First-principles data

1. the gas-phase dissociative ionization e⁻ + InMe2(CF3) → InMe2 + CF3⁺ + 2 e⁻: CCSD(T)//ωB97X-D3(BJ) (remark: not checked against measurements) thermochemical threshold at 0 K 11.89 eV
2. GaSb in F-43m, Zn on Ga's site at the antiphase boundary on (110), charge -1: PBEsol on rescaled r²SCAN geometries (VASP) (remark: not checked against measurements) ΔE_seg (site adjacent to the fault plane, nearest position, negative = segregation favored) 0.164 eV, minimum segregation energy among sites near the fault, negative if attractive -0.021 eV
3. amorphous multicomponent oxide with In, Ga and Zn cations in a mole ratio of 10:1:1, O atom (bonded to 4 In at 2.13 to 2.39 Å), defect-free, quenched sample 4: HSE06 on r²SCAN geometries (remark: such values missed their lab check; a learned potential made the glass) ¹⁷O C_Q 1.15 MHz
4. B4C in Cm, interstitial Ti: r2SCAN meta-GGA minimum Ti–C interatomic distance in charge state +4 1.92 Å, minimum Ti–B interatomic distance in charge state +3 2.07 Å, minimum Ti–B interatomic distance in charge state +2 2.01 Å, minimum Ti–B interatomic distance in charge state +1 1.99 Å, minimum Ti–B interatomic distance in charge state -1 1.95 Å, minimum Ti–B interatomic distance in charge state -2 2.01 Å
5. gaseous ZrF3Cl⁺, doublet, cation of: chlorotrifluorozirconium: ωB97X-D3(BJ) distance from central Zr to ligand F 1.855 Å, Zr–Cl separation 2.668 Å, smallest angle subtended at zirconium by its chlorine and fluorine neighbours 97 deg, maximum bond angle θ(Cl-Zr-F) 109 deg, smallest F–Zr–F bond angle 113 deg, max. bond angle F-Zr-F 114 deg
6. Mo(110), with half a layer of O in threefold hollows (2×1), Hf atom (in C11H13Hf; bonded to 11 C, and to 2 O of the surface) of reacted HfCp2Me2 (split into C11H13Hf (on O) and CH3 (on Mo)), coverage 0.89 per nm²: PBEsol ΔSCF on r²SCAN+rVV10 geometries (remark: its lab check passed, but had no case like this; its calibration, in a metal, may not carry over; other products may be lower; less sure for a transition metal in a compound) binding energy Eb of the hafnium 4f7/2 level with respect to the Fermi energy after calibration to one experimental line 15.84 eV
7. tungsten carbide (WC) in P-6m2, hexagonal, vacancy-mediated migration of Mo, on W's site, paired with a vacancy of W: PBEsol on r²SCAN geometries (remark: the same calculation in r2SCAN missed its lab check) Ea for diffusion at constant cv 4.00 eV
8. Zn-O cleavage step in wet etching of In, Ga, Zn or Sn oxide (e.g. IGZO or ITO) with aqueous HCl (cluster model Zn(OH)(H2O)2-OZn(OH)(H2O)2), 3 further explicit waters, etchant at 1 mol/L, its parts already together, a path on which the metal first binds the new group: ωB97M-V/SMD//B3LYP-D4 (remark: this method missed its lab check; includes the metal's uptake of water; the metal may hold too few waters; forms with a further bridge, which can be much lower, were left out) reactant-complex free energy at 25 °C, referenced to the free reactants -64.3 kJ mol⁻¹, TS1 Gibbs energy minus the sum of the isolated reactant Gibbs energies (Zn-Cl formation, Zn-O scission, T = 25 °C) -54.1 kJ mol⁻¹, free energy at 25 °C of the intermediate with the bond unbroken and a new non-aqua ligand on the metal centre, relative to the isolated reactants -90.5 kJ mol⁻¹, Gibbs energy of the second transition state relative to the separated reactants (Zn-O forms and Zn-O breaks, 25 °C) -46.0 kJ/mol, relative Gibbs energy of the post-reaction complex (25 °C, separated reactants as zero) -72.5 kJ mol⁻¹